First-principles data

Compound & Case & Theory & Remark & Result \\
\hline
C_i near the Al2O3/4H-SiC(0001) interface & 3.6 Å into the 4H-SiC from interface 2, the C face, (000-1), of 4H-SiC against Al2O3, bonded to 1 C + 3 Si at charge +2, bonded to 1 C + 3 Si at charge -2 & HSE & one site in one model; not converged with the cell's size; this method missed its lab check & transition level above valence band of amorphous Al2O3 (0/-1) 4.45 eV; transition level below conduction band of amorphous Al2O3 (0/-1) 0.98 eV \\
H interstitial near the amorphous Al2O3/amorphous SiO2 interface & amorphous SiO2 layer, 0.7 Å away from interface 1, bonded to 1 oxygen when the charge is +1 and to 2 aluminum when it is -1 & r²SCAN & one site in one model; its depth differs with its charge; the same calculation in HSE06 missed its lab check & transition level above valence band of amorphous Al2O3 (+1/-1) 2.76 eV \\
substitutional N on an O site near the amorphous Al2O3/amorphous InGaZn4O7 interface & z = 6.4 Å into a-InGaZn4O7 (z = 0 at interface 1), bonding neighbors: 1 Ga, 1 In, 2 Zn & HSE & one site in one model; a metastable level; includes a wider rearrangement of the stack; not converged with the cell's size; this method missed its lab check & transition level above valence band of amorphous Al2O3 (+3/+2) 0.88 eV; transition level below conduction band of amorphous Al2O3 (+3/+2) 4.56 eV \\
interstitial O close to the interface of Al2O3 on the As-terminated (001) surface of In0.5Ga0.5As & 0.2 Å into the In0.5Ga0.5As from interface 1, the upper As-terminated (001) face of In0.5Ga0.5As against Al2O3, bonded to 1 Al + 1 As at charge +2, bonded to 1 Al + 1 As at charge 0 & HSE & one site in one model; one charge is only metastable; includes a wider rearrangement of the stack; this method missed its lab check & transition level above valence band of amorphous Al2O3 (+2/0) 3.93 eV; transition level below conduction band of amorphous Al2O3 (+2/0) 1.51 eV; transition level above valence band of In0.5Ga0.5As (+1/0) -0.21 eV; transition level below conduction band of In0.5Ga0.5As (+1/0) 0.73 eV; transition level above valence band of amorphous Al2O3 (+1/0) 3.86 eV; transition level below conduction band of amorphous Al2O3 (+1/0) 1.58 eV \\
single O vacancy near where noncrystalline Al2O3 meets the (11-20) face of ZnO & 3.8 Å into the ZnO from interface 1, site bonded to 4 Zn & HSE & one site in one model; a metastable level; this method missed its lab check & transition level above valence band of amorphous Al2O3 (+1/0) 1.14 eV; transition level below conduction band of amorphous Al2O3 (+1/0) 4.30 eV \\